First-principles data

Ag (Fm-3m, #225), under [111] uniaxial tensile stress
functional: r2SCAN
distance between the Ag-Ag neighbours that the load stretches most (at 0% tensile strain): 2.903 Å
distance between the Ag-Ag neighbours that the load stretches most (at 1% tensile strain): 2.920 Å
distance between the Ag-Ag neighbours that the load stretches most (at 2.5% tensile strain): 2.945 Å
distance between the Ag-Ag neighbours that the load stretches most (at 5% tensile strain): 2.989 Å
distance between the Ag-Ag neighbours that the load stretches most (at 7.5% tensile strain): 3.034 Å